Calculated properties

r²SCAN+rVV10//rev-vdW-DF2 predicts that MoOI(a) → MoI(a) + O(a) on the Si-terminated (110) face of Mo₃Si (remark: this method puts whole depositions too far uphill) has a reaction energy E_rxn, non-interacting separate adsorbates of 0.53 eV.

r²SCAN+rVV10 gives the band of the Si-H stretch of SiH bonded to three Si (2 modes per cell) at the reacting site after the step SiH2Cl* → SiH* + HCl(g) (at two bonded surface atoms (Si-SiH2Cl and Si-H)) on H-terminated Si(110) (apart from the reaction site) (1.3 nm² cell) (remark: the product may have lower forms) a harmonic frequency ω of the band's lowest-frequency mode of 2138 1/cm and a ν̃_harm of the band's highest-wavenumber component of 2167 1/cm.